1. Ti<sub>2</sub>Co<sub>4</sub>Al<sub>3</sub> (P-3m1), tin on the aluminum site (Sn<sub>Al</sub>) (14-fold site), substitution level 1/12: HSE06 near-Fermi-level density of states (DOS, window half-width ≈ 0.4 eV) 0.220 states/eV per atom, spin polarization around the Fermi energy 68.44 %, total spin moment m<sub>s</sub> of the cell 21 μB, maximum spin magnetic moment on a single atom 1.744 μB
2. TiSnS<sub>3</sub>Se, neutral vacancy on the sulfur sublattice (V<sub>S</sub>) (site 4 of 6) in a sheet, periodic cell with 36 atoms: r2SCAN (remark: doubtful) valence band maximum below the vacuum level 5.72 eV
3. Sb<sub>2</sub>SeTe<sub>2</sub> (P-1), 2D sheet, number of layers: 1: PBEsol+D3(BJ) electron affinity (EA) 4.53 eV
4. Mg<sub>2</sub>HfGa<sub>5</sub> (I4/mmm): PET-OMAD-S (machine-learned potential) bulk modulus K 68 GPa